| Formula | Symmetry | System | Functional | Remark | Result |
|---|---|---|---|---|---|
| NbRuCo$_4$ | F$\bar{4}$3m, no. 216 | Cu at the Co position (Cu$_{\mathrm{Co}}$), sublattice concentration 1/16 | HISS | doubtful: the cells may be in different spin or electronic states, so their differences needn't come from the stated change | density of states within about 0.4 eV of the Fermi energy 0.331 states/eV per atom; spin polarization P close to the Fermi level -33.73 %; total spin magnetic moment of the cell 33.4 μ_B; max. atomic spin moment m$_s$ 2.192 μ_B |
| (1 1 0) BaSc$_4$Al$_5$ surface | P4/mmm, no. 123 | slab thickness = 9.8 Å | HSE03 | - | density of states within about 0.2 eV of the Fermi energy 0.525 states/eV per atom |
| (1 0 0) CdSn$_4$Se$_5$ surface | I4/m, no. 87 | slab thickness = 4.7 Å | DFT-HSE06 | doubtful: it includes the strain energy of another functional's geometry | surface formation energy 0.27 J m-2 |
| HfZr$_6$In | P$\bar{6}$m2, no. 187 | Ta at the Zr position (Ta$_{\mathrm{Zr}}$) (site 1 of 2), 8.33% Ta-doped | DFT (LDA) | - | density of states within about 0.4 eV of the Fermi energy 1.059 states/eV per atom |